Q: What does DFT (PBEsol) give for tetragonal CaScHf<sub>2</sub>ON<sub>3</sub> [P4/nmm, no. 129]?
A: The shear modulus is 149 GPa and the Young's modulus is 359 GPa.

Task: estimate the DFT (r2SCAN) result for orthorhombic Fe<sub>5</sub>B<sub>6</sub> [Cmmm, no. 65].
Answer: shear modulus 163 GPa and Young's modulus 399 GPa

Q: What does DFT (r2SCAN) give for monoclinic Ti<sub>9</sub>O<sub>17</sub> [C2/m, no. 12]?
A: The shear modulus is 66 GPa and the Young's modulus is 171 GPa.

Q: What does DFT (r2SCAN) give for tetragonal Ir<sub>2</sub>Au<sub>2</sub>Be<sub>3</sub> [I4/mmm, no. 139]?
A: The shear modulus is 70 GPa and the Young's modulus is 188 GPa.